First-principles data

At the r²SCAN+rVV10 level, TaInMg₂O₆ (R3, #146) shows a bulk modulus of 173 GPa.
At the r²SCAN+rVV10 level, NaZn2GaTe4 (I-42m) shows a bulk modulus of 41 GPa.